Simulation summary

formula  symmetry  theory  result
EuAl2S4  Cccm, #66  r2SCAN meta-GGA  avg. Bader charge (Eu) 1.55 e; avg. Bader charge (Al) 2.35 e; avg. Bader charge (S) -1.56 e
C12H8FeN2  P21/m, #11  r2SCAN+rVV10  avg. Bader charge (N) -1.26 e; avg. Bader charge (H) 0.11 e; avg. Bader charge (Fe) 0.85 e; avg. Bader charge (C) 0.07 e
Na3Ca2BiO6  Fddd, #70  r2SCAN meta-GGA  avg. Bader charge (Na) 0.86 e; avg. Bader charge (Ca) 1.56 e; avg. Bader charge (Bi) 2.46 e; avg. Bader charge (O) -1.36 e
Mn2SnSe4  Pnma, #62  r2SCAN+rVV10  avg. Bader charge (Mn) 1.19 e; avg. Bader charge (Sn) 1.28 e; avg. Bader charge (Se) -0.91 e
C20H34N2NiO4P2S4  P-1, #2  r2SCAN+rVV10  avg. Bader charge (N) -1.33 e; avg. Bader charge (H) 0.05 e; avg. Bader charge (Ni) 1.02 e; avg. Bader charge (C) 0.18 e; avg. Bader charge (P) 2.85 e; avg. Bader charge (O) -1.36 e
K2RhH2F8  P21/c, #14  r2SCAN meta-GGA  avg. Bader charge (K) 0.92 e; avg. Bader charge (Rh) 2.01 e; avg. Bader charge (H) 0.75 e; avg. Bader charge (F) -0.67 e
Ru2Sb3As  Pm, #6  r2SCAN meta-GGA  avg. Bader charge (Ru) -0.28 e; avg. Bader charge (Sb) 0.23 e; avg. Bader charge (As) -0.14 e
Ba2NbWN5  Cmc21, #36  r2SCAN meta-GGA  avg. Bader charge (Ba) 1.48 e; avg. Bader charge (Nb) 2.26 e; avg. Bader charge (W) 2.36 e; avg. Bader charge (N) -1.52 e
LaSc2Pd4Al  R-3m, #166  r2SCAN meta-GGA  avg. Bader charge (La) 1.49 e; avg. Bader charge (Sc) 1.57 e; avg. Bader charge (Pd) -1.52 e; avg. Bader charge (Al) 1.44 e
Ca4Ir3  C2/c, #15  r2SCAN meta-GGA  avg. Bader charge (Ca) 1.30 e; avg. Bader charge (Ir) -1.73 e
YMg3Sn6  P21/m  r2SCAN meta-GGA  avg. Bader charge (Y) 1.53 e; avg. Bader charge (Mg) 1.47 e; avg. Bader charge (Sn) -0.99 e
La3(SeO3)4F  P63mc, #186  r2SCAN meta-GGA  avg. Bader charge (La) 2.31 e; avg. Bader charge (Se) 2.07 e; avg. Bader charge (O) -1.20 e; avg. Bader charge (F) -0.81 e
Ga6Al5  C2/m  r2SCAN meta-GGA  avg. Bader charge (Ga) -0.55 e; avg. Bader charge (Al) 0.66 e
RbAgMgSe2  Cmme, #67  r2SCAN+rVV10  avg. Bader charge (Rb) 0.83 e; avg. Bader charge (Ag) 0.14 e; avg. Bader charge (Mg) 1.64 e; avg. Bader charge (Se) -1.30 e
CaFe(NO)(CN)5·4H2O  P-1  r2SCAN+rVV10  avg. Bader charge (Ca) 1.68 e; avg. Bader charge (Fe) 1.20 e; avg. Bader charge (C) 0.87 e; avg. Bader charge (O) -1.06 e; avg. Bader charge (N) -1.15 e; avg. Bader charge (H) 0.62 e
(NH4)2PO2NH2S  P-1  r2SCAN+rVV10  avg. Bader charge (P) 3.32 e; avg. Bader charge (O) -1.54 e; avg. Bader charge (N) -1.36 e; avg. Bader charge (H) 0.49 e; avg. Bader charge (S) -1.06 e